| Compound | System | Theory | Remark | Effective number of nearest neighbors around Ca | Δr_max(Ca) from the ideal site [Å] | Mean Ti–X distance (X = bonded atom) [Å] | Minimum bond length around Ti [Å] | Effective number of nearest neighbors around Ti | Δr_max(Ti) from the ideal site [Å] |
|---|---|---|---|---|---|---|---|---|---|
| perovskite CaTiO3 with 2 Na for Ca and 2 Ta for Ti in 8 formula units | one quasi-random cell, stress-free, space group P1 | r²SCAN+rVV10 | not checked against measurements | 7.7 | 0.32 | 1.948 | 1.831 | 5.8 | 0.13 |